Calculated properties

Compound  Space group  System  Functional  Remark  Result
ordered W0.75Mo0.25Te2  Pm, no. 6  -  LDA  -  density of states within about 0.4 eV of the Fermi level 0.323 states/eV per atom
MnPtGe  P63/mmc, no. 194  NM calculation  PBEsol  doubtful  density of states within about 0.4 eV of the Fermi level 1.589 states/eV per atom
klockmannite CuSe  P63/mmc  -  PBE  -  density of states within about 0.4 eV of the Fermi level 0.356 states/eV per atom
W2CrS6O3  Cmmm, no. 65  lattice parameters set to W2MoS6O3 values  r2SCAN  doubtful  density of states within about 0.4 eV of the Fermi level 0.643 states/eV per atom
Au2CuInSn4  Pmn21, no. 31  P = 0.5 GPa  r2SCAN  -  density of states within about 0.4 eV of the Fermi level 0.376 states/eV per atom
TaAl5  R-3c, no. 167  -  r2SCAN  -  density of states within about 0.4 eV of the Fermi level 0.251 states/eV per atom
NbTi3O8  Immm, no. 71  -1% (001) biaxial strain  GFN1-xTB (tight binding)  doubtful: the average over energy may be far from the value at the Fermi level itself, and can even change the other way  density of states within about 0.4 eV of the Fermi level 0.393 states/eV per atom
WTi2VO8  C2/m, no. 12  +0.5% (010) biaxial strain  PW91  -  density of states within about 0.4 eV of the Fermi level 0.501 states/eV per atom; spin polarisation near the Fermi level 45.07 %; largest spin moment on one atom 1.753 μB
TaNbO4  Pmmm  +1% uniaxial strain along [010], other dimensions held  rVV10  -  density of states within about 0.4 eV of the Fermi level 0.420 states/eV per atom
Hg-1223 (HgBa2Ca2Cu3O8)  -  -1.5% (100) biaxial strain  PBE  -  density of states within about 0.4 eV of the Fermi level 0.152 states/eV per atom
Ir2Ni6TaSi3  Pm  -  LDA  -  density of states within about 0.4 eV of the Fermi level 0.499 states/eV per atom
ScRh6C2Se2  Pm, no. 6  -  rSCAN  -  density of states within about 0.4 eV of the Fermi level 0.555 states/eV per atom